compound, symmetry, functional, result
antiperovskite IrMn3N, -, r2SCAN meta-GGA, mean Bader basin volume (Mn) 9.7 Å³; mean Bader basin volume (Ir) 22.4 Å³; mean Bader basin volume (N) 9.1 Å³
monoclinic GaN3H9F3, P2_1/c, r²SCAN+rVV10, mean Bader basin volume (Ga) 7.1 Å³; mean Bader basin volume (N) 14.5 Å³; mean Bader basin volume (H) 2.8 Å³; mean Bader basin volume (F) 15.0 Å³